r2SCAN gives the (100) surface of CoNiAl2 [P4/mmm] (ending in 2 Al over CoNi) a work function of 3.9 eV.

r²SCAN+rVV10 gives the (10-11) surface of InCr3VTe8 [R3m] (ending in Cr over 3 Te) a work function of 4.7 eV.

r2SCAN predicts that a (110) slab of antiperovskite PtMn$_3$N [No. 221] (MnPtN-terminated, with 2 Mn beneath) has a work function of 4.4 eV.

r2SCAN gives a (100) slab of ordered YMg$_{0.2}$Zn$_{0.8}$ [No. 123] (MgZn$_4$-terminated, with 5 Y beneath) a work function of 4.0 eV.

r2SCAN gives a (100) slab of Fe$_2$La$_2$Si$_2$C [No. 12] (terminated by a half-occupied layer of C, with La beneath) a work function of 2.3 eV.

r2SCAN gives a (110) slab of YGe$_2$ [No. 65] (Ge-terminated, with Y beneath) a work function of 3.3 eV.

r²SCAN+rVV10 gives a (001) slab of Yb$_3$CeS$_6$ [No. 11] (S-terminated, with S and Ce beneath) a work function of 5.7 eV.

r2SCAN predicts that a (001) slab of Rh$_4$TaMg$_3$ [No. 47] (MgRh-terminated, with Mg beneath) has a work function of 4.2 eV.